DFT results

SrTl3 (Pm-3m), (111)-oriented surface, 14.1 Å film; r2SCAN+SOC; surface energy per unit area 0.4 J/m^2
Rb2MnI6 (Fm-3m), V(I)^0, 36-atom cell, from the pure elements; r2SCAN+rVV10 (remark: doubtful: it includes the strain energy of another functional's geometry); E_f 0.5 eV
VPd5Cu4 (P4/mmm); EV93; calculated energy band gap 0.0 eV
K2P3 (Fddd); HSE06 hybrid DFT; calculated largest Eg near the Fermi energy 1.687 eV; calculated energy of the lowest unoccupied state relative to the highest occupied state 1.687 eV
Hf3ZrO8 (Pm), N(O) (site 2 of 8), 1 in 16; r2SCAN+rVV10; substitution energy E_sub 5.1 eV
Ca6Pd5Ag (Cmmm), (010)-oriented surface, 14.9 Å film; DFT-LDA; work function Φ 2.5 eV
Rb4K8SbAsBi2 (Imm2); r2SCANh (remark: doubtful: it includes the strain energy of another functional's geometry); formation energy referenced to the P-6m2 phases of Rb2K4SbBi and Rb2K4AsBi -0.279 meV per atom
PdV2Te6 (C2/m), sheet, 1 layer; rVV10; enthalpy of formation -0.1 eV/atom
BaSrS2O8 (P-3m1), La(Sr), 25% La; EV93; total magnetic moment per cell 1.042 Bohr magnetons; maximum atom-resolved spin moment 0.372 Bohr magnetons
RuNi (P3m1); MS2; DOS near EF (about ±0.4 eV) 1.204 states/eV per atom
Ca6ZnAl (I4/mmm), (100) surface, 10.5 Å film; HSEsol (remark: doubtful: it includes the strain energy of another functional's geometry); surface energy per unit area 0.6 J/m^2
Sr6Zn5Al (Cmmm), (010)-oriented surface, 16.2 Å film; HSE06 hybrid DFT (remark: doubtful: it includes the strain energy of another functional's geometry); surface energy per unit area 0.5 J/m^2
La4Ga3Al (Pmm2); r2SCAN meta-GGA; volume 28 Å³/atom
NaHf2VF11 (C2/m), Cl(F) (site 1 of 5), 1 in 22; PBEsol+DMFT; highest long-lived on-site d-electron moment in the paramagnetic (PM) phase 2.969 Bohr magnetons; max. instantaneous d moment 2.999 Bohr magnetons
polonium (R-3m), (10-10)-oriented surface, 12.4 Å film; HSE12 (remark: doubtful); work function Φ 4.3 eV
Zr2Nb2Fe4AsP3 (Pm); r2SCAN meta-GGA; enthalpy of formation -0.8 eV/atom